Computed values

AlB2N3 (#119), at 12 GPa | PBEsol (remark: without LO-TO splitting) | highest zone-center phonon frequency 1142 cm⁻¹
MgCd5S6 (#8), -1.2% biaxial strain in the (010) plane | PBEsol | volume 24.0 Å³ per atom
CsBaAs (P4/nmm) | r2SCAN | volume 46.5 Å³ per atom
Cs2KRbAu2P2 (#6) | PBEsol | lowest optical phonon at the zone centre (negative if imaginary) 34.43 cm⁻¹
Al2B3N5 (#160), at 20 GPa | SCAN0 | calculated band gap 5.04 eV
SnBr2I2 (C2/c), at 3 GPa | HSE06+D3(BJ) | calculated band gap 2.60 eV
MgPb4SSe4 (#160) | PBEsol0 | calculated band gap 1.74 eV
full-Heusler Sr2AuBi, on the lattice of Sr2AuSb | PBEsol+D3 | calculated band gap 0.28 eV
Sc2RuAl (Fm-3m) | vdW-DF3-opt1 | density of states within about 0.2 eV of the Fermi level 0.549 states/eV per atom | mean Fermi velocity 4.714 10⁵ m/s
InAl4N2P3 (R3m), +3% biaxial strain in the (10-10) plane | HISS+SOC | calculated smallest direct gap 0.642 eV | energy relative to the unstrained cell 21.80 meV/atom | mean in-plane stress, positive in tension 6.723 GPa
CaLa2ZrO6 (#148) | r2SCAN | calculated smallest direct gap 4.798 eV
C6N4 (#14) | HSE06+D3(BJ) | lowest optical phonon at the zone centre (negative if imaginary) 32.55 cm⁻¹